Computed values

Within DFT-PBEsol, SrCaTi2O6 (space group I-42m) (+4.5% shear strain between [100] and [001]) is found to have an energy relative to the unstrained cell of 5.870 meV/atom and a shear stress of 4.569 GPa.